Simulation summary

RPBE//rev-vdW-DF2 predicts that scission of surface-bound Co(CH₂CCH₂)(CO)₂ into surface-bound Co(CH₂CCH₂)(CO) and CO on Co(0001) (remark: this method puts whole depositions too far uphill) has a surface reaction energy ΔE, each adsorbate in its own cell of -0.43 eV.
r2SCAN+rVV10 on rev-vdW-DF2 geometries gives an ordered monolayer of the phosphonic acid C11H25O4P (R-PO(OH)2 → RPO3H* + H*, R = 11-hydroxyundecyl, H* on a surface anion) on unpassivated (110) face of rutile-structured TiO₂ (remark: not checked against measurements; sensitive to the slab's thickness; a small difference, which magnifies errors; at one density or more, not every molecule is bonded to the surface; at one density or more, protons moved, so the layer isn't quite the equation's product) a reaction energy per additional molecule as coverage goes from 3.49 to 5.23 nm⁻² (negative if favourable) of -1.8 eV.
binary-encounter-Bethe (BEB) theory on G0W0 levels//ωB97X-D3(BJ) gives gaseous Mo(EtCp)2H2 (name: bis(ethylcyclopentadienyl)dihydridomolybdenum) (remark: not checked against measurements) an electron-impact total ionization cross section (TICS) at 8 eV of 0.662 Å², an electron-impact total ionization cross section (TICS) at 10 eV of 2.08 Å², an electron-impact total ionization cross section (TICS) at 12 eV of 4.55 Å², an electron-impact total ionization cross section (TICS) at 15 eV of 9.92 Å², an electron-impact total ionization cross section (TICS) at 20 eV of 19.6 Å² and an electron-impact total ionization cross section (TICS) at 30 eV of 33.1 Å².
r2SCAN predicts that O bound to the V vacancy in V₂AlC (P6₃/mmc, no. 194) (O adjacent to 3 Al and 1 V, including the cost of creating the vacancy, H₂O as O source with H₂ as by-product, elemental reservoir for the removed V) (remark: not checked against measurements) has a heat of solution without zero-point correction of 2.51 eV and a solution energy E_sol including zero-point energy of 2.31 eV.
r2SCAN predicts that orthorhombic antipolar Hf₀.₅Zr₀.₅O₂ (space group No. 61, Pbca) containing strontium on 3.12% of its cation sites and charge-balancing oxygen vacancies on 1.56% of its O sites (polar-phase (001) in-plane lattice, ε_∥ = 0%, this phase in its lowest-energy epitaxial orientation, single quasirandom Zr₁₆Hf₁₅SrO₆₃ supercell) (remark: not checked against measurements) has a shortest pseudocubic lattice parameter of 5.057 Å, an intermediate axis length of the pseudocubic unit cell of 5.098 Å and a length of the longest pseudocubic cell edge of 5.278 Å.
HSE06 predicts that a polar-face SiO₂/4H-SiC structure with one Si atom near the interface replaced by V (site bound to 4 C in 4H-SiC, 1.3 Å from interface 2, where its (0001̄) carbon face meets SiO₂) (remark: one site in one model; one charge is only metastable; includes a wider rearrangement of the stack; not converged with the cell's size) has a vertical -3 → -2 trap level referenced to the VBM of 4H-SiC of 2.85 eV, an E_rel (q: -3 → -2, after the vertical transition) of 0.51 eV and a mass-weighted distortion ΔQ (-2/-3) of 1.3 amu^½ Å.
r2SCAN gives the N-terminated rock-salt TaN(111) / CsCl-type NiAl(110) junction (layers listed bottom to top, 11:8 commensurate supercell, up to 1.8% strain, close-packed directions misaligned by 8° between successive crystals) (remark: an idealized interface; a layer is distorted or partly rebuilt) a bottom TaN net charge per area (Bader partitioning) of 1.8 e/nm² and a net charge per unit area of the upper NiAl from Bader analysis of -1.8 e/nm².
r2SCAN+rVV10 with HSE06 band edges gives the Hᵢ defect in GaAlSb₂ (P4̄m2, no. 115) (ordered alloy) (remark: a lower state may be missing; spin-orbit coupling matters here, and is left out) an E(-/+) - E_VBM of 0.48 eV and an E_CBM - E(-/+) of 0.61 eV.
r2SCAN+rVV10 gives a gain peak (mostly the rock of CH3 bonded to N; the 2nd highest in wavenumber of 3 such) in the infrared difference spectrum (after less before, reacting groups only, field normal to the surface, 20 cm-1 line width) of the step S-H* + Hf(NMe2)4 → S-Hf(NMe2)3* + HNMe2 on Ge(100)-(2×1), with one SH and one H on each dimer, and every SH on the same side of the row (1.3 nm² cell) (remark: the product may have lower forms) a harmonic vibrational frequency of 1149 1/cm.
r2SCAN+rVV10 gives a surface Ti atom (bonded to H and 5 N; 0.1 Å above the adsorbate-free surface's top heavy atom) beside the adsorbed product of the step H2S → SH* + H* (H2S dissociates at a bond to H) on bare TiN(100) (coverage 0.86 per nm²) (remark: the product may have lower forms) a r(Ti-H) of 1.76 Å, a d_min(Ti–N) of 2.09 Å and a length of the longest titanium–nitrogen bond of 2.22 Å.
transition-state theory with Eckart tunneling on PBE0-D3(BJ)//ωB97X-D3(BJ) predicts that the gas-phase reaction Pt(CH₃)₂(cod) + GeH₄ → PtH(GeH₃)(CH₃)₂(cod) (cod: 1,5-cyclooctadiene) (remark: the same calculation in ωB97M-V missed its lab check on rates; may be far slower at low pressure) has a log10 of the high-pressure-limit rate constant (cm³ molecule⁻¹ s⁻¹) at 100 °C of -22.6, a log10 of the high-pressure-limit rate constant (cm³ molecule⁻¹ s⁻¹) at 200 °C of -20.8, a log10 of the high-pressure-limit rate constant (cm³ molecule⁻¹ s⁻¹) at 300 °C of -19.7 and a log10 of the high-pressure-limit rate constant (cm³ molecule⁻¹ s⁻¹) at 400 °C of -18.8.
ωB97M-V//ωB97X-D3(BJ) predicts that the protolytic elimination of HCl from CrO₂Cl₂ + H₂O₂ to form CrO₂(OOH)Cl in the gas phase has an Eckart tunneling correction factor for the highest transition state at 100 °C of 1, an Eckart tunneling correction factor for the highest transition state at 200 °C of 1, an Eckart tunneling correction factor for the highest transition state at 300 °C of 1 and an Eckart tunneling correction factor for the highest transition state at 400 °C of 1.
HSE06 predicts that the Y_Al-Y_Al associate in corundum (Al₂O₃) (charge +2, spin 1, about C1 symmetry, nucleus: O with 2 Al at 1.86 to 1.95 Å and 2 Y at 2.13 to 2.25 Å, 6.0 Å from the atom with the most spin) has an a_iso(¹⁷O) of -28.3 MHz, an electron–nuclear dipolar coupling constant T for ¹⁷O (A∥ = A_iso + 2T) of -23.8 MHz, a ¹⁷O quadrupole coupling constant of -4.65 MHz, a η of 0.82, an integrated spin magnetization in the atom's Voronoi volume of 0.284 electrons and a s-projected spin magnetization within the atom's PAW sphere of 0.009 electrons.
LAK on r2SCAN geometries gives an O atom (bonded to 5 Zn; 3.63 Å from the defect) at interstitial H (charge +1; as a hydroxyl; nearest metals Zn at 2.3 Å, Zn at 2.4 Å, Zn at 2.6 Å, Zn at 2.7 Å and Zn at 2.8 Å) in In-Zn-O in the amorphous phase (In:Zn at. ratio 1:5) (remark: such values missed their lab check; a learned potential made the glass; includes a lasting rearrangement of the glass) a NQCC C_Q for ¹⁷O of 1.95 MHz.
PBEsol gives the band of the N-H stretch of weakly hydrogen-bonded NH bonded to two Si (one mode per cell) at the reacting site after the step N-H* + SiMe3(NMe2) → N-SiMe3* + HNMe2 on fully passivated Si(100)-2×1 with one NH₂ on each dimer atom along one side of the row and one H on each along the other (lateral cell size 1.2 nm²) (remark: not checked against measurements; the product may have lower forms) an I_IR per cell (E ⊥ surface) of 0.9 km/mol.
LC-ωPBE-D3(BJ)/SMD//B3LYP-D4 predicts that Si–N bond cleavage by H₃PO₄ together with H₃O⁺ in the silicon nitride cluster model Si(NHSiH₃)₂(OH)-NHSiH₃ in aqueous solution (reactants plus 3 explicit H2O, preformed etchant complex conc. 1 M, associative mechanism, alt. to lowest path found) (remark: this method missed its lab check; ωB97M-V's Si-N barriers are far below those from measured etch rates) has a Gibbs free energy barrier at 25 °C (largest rise from the reactants or any preceding minimum) of 49.3 kJ/mol.